Computed values

At the HSE06 level, BAs3O6 in P1 shows a calculated band-gap energy of 5.6 eV.
At the HSE06 level, BaLaFeHfO6 in Pc shows a calculated band-gap energy of 3.7 eV.